Calculated properties

the gas-phase dissociation Zr(NH2)3(NMe2) → Zr(NH2)2(NMe2) + NH2 was studied in r2SCAN-D4//ωB97X-D3(BJ) (remark: not checked against measurements), where its bond dissociation energy at 0 K equals 3.99 eV.